Calculated properties

surface reaction NH₃* + I* → NH₂* + HI* on the Si-terminated (112) surface of tetragonal MoSi₂ / harmonic transition-state theory on RPBE//rev-vdW-DF2 / log10 of the site-normalized backward rate constant in s⁻¹ at unit coverages, 300 °C: 12.2
elementary step *AlH → *Al + *H on Ru(0001) / harmonic transition-state theory on rev-vdW-DF2 (remark: this method missed its lab check on barriers) / log10 of the site-normalized backward rate constant in s⁻¹ at unit coverages, 300 °C: 11.4
dissociation of adsorbed AlBrCl into AlBr* and Cl* on Al-terminated Al₃Ta(110) / harmonic transition-state theory on r2SCAN+rVV10//rev-vdW-DF2 (remark: the same calculation in rev-vdW-DF2 missed its lab check on barriers; the surface itself rearranges) / log10 of the site-normalized backward rate constant in s⁻¹ at unit coverages, 300 °C: 13.1
dissociation of adsorbed SiH₄ into adsorbed SiH₃ and H on Cl-precovered Mo(110) (5.3 Cl atoms per nm²), surface cell area 1.12 nm² / harmonic transition-state theory on r2SCAN+rVV10//rev-vdW-DF2 (remark: the same calculation in rev-vdW-DF2 missed its lab check on clean surfaces' barriers; the layer rearranges into a higher form than its reference, and a lower one may exist) / log10 of the site-normalized backward rate constant in s⁻¹ at unit coverages, 300 °C: 7.6 / log10 of the reactive sticking probability at 300 °C, assuming no blocking by the layer: 0.0
dissociation of adsorbed CH₂CH₂I into adsorbed CH₂CHI and H on Rh(111) / harmonic transition-state theory on optB88-vdW//rev-vdW-DF2 (remark: the same calculation in rev-vdW-DF2 missed its lab check on barriers; only an estimate, as no saddle converged; a reactant or product has no intact minimum) / log10 of the site-normalized backward rate constant in s⁻¹ at unit coverages, 300 °C: 8.6
elementary step Mo(H₂O)(NH)* → Mo(NH)* + H₂O* on the Mo/N termination of β-Mo₂N(001) / harmonic transition-state theory on rev-vdW-DF2 (remark: this method missed its lab check on barriers; the program warned about an electronic state) / log10 of the site-normalized backward rate constant in s⁻¹ at unit coverages, 300 °C: 9.9
SiBrCl₃* → SiBrCl₂* + Cl* on the Si-terminated C54-TiSi₂(111) surface / harmonic transition-state theory on RPBE//rev-vdW-DF2 / log10 of the site-normalized backward rate constant in s⁻¹ at unit coverages, 300 °C: 1.9 / log10 γ at 300 °C, γ = reaction probability per gas-surface collision: -14.1
elementary step Co(PF₂)(PF₃)₂* → Co(PF₃)₂* + PF₂* on CoAl(110) with mixed Al/Co termination / harmonic transition-state theory on r2SCAN+rVV10//rev-vdW-DF2 (remark: the same calculation in rev-vdW-DF2 missed its lab check on barriers; the energy of spin polarization is rev-vdW-DF2's; no saddle, as the path falls straight to the products; the slab's lower magnetic state isn't used) / log10 of the site-normalized backward rate constant in s⁻¹ at unit coverages, 300 °C: 7.9
the reaction SiI2N(CH3)2* → N(CH3)2* + SiI2* on Si-terminated tetragonal WSi2(112) / harmonic transition-state theory on RPBE//rev-vdW-DF2 (remark: a pose with a barely broken bond is lower) / log10 of the site-normalized backward rate constant in s⁻¹ at unit coverages, 300 °C: 7.2
the reaction SiCl2I2* → SiClI2* + Cl* on Si-terminated PtSi(011) (axes b < a < c) / harmonic transition-state theory on optB88-vdW//rev-vdW-DF2 (remark: the same calculation in rev-vdW-DF2 missed its lab check on barriers; a bond is so stretched that an adsorbate may be little more than its pieces; further bonds break past the saddle) / log10 of the site-normalized backward rate constant in s⁻¹ at unit coverages, 300 °C: -5.6
bond-breaking step that turns adsorbed SiHI₂ into adsorbed SiI₂ plus hydrogen adatom on Ni/Si-terminated NiSi(111) / harmonic transition-state theory on RPBE//rev-vdW-DF2 (remark: the surface itself rearranges; a bond is so stretched that an adsorbate may be little more than its pieces; no saddle, as the path falls straight to the products) / log10 of the site-normalized backward rate constant in s⁻¹ at unit coverages, 300 °C: 5.0
dissociation of adsorbed CH₂CC into CHCC* and H* on Si-terminated NbSi₂(10-12) / harmonic transition-state theory on RPBE//rev-vdW-DF2 (remark: the surface itself rearranges) / log10 of the site-normalized backward rate constant in s⁻¹ at unit coverages, 300 °C: 3.7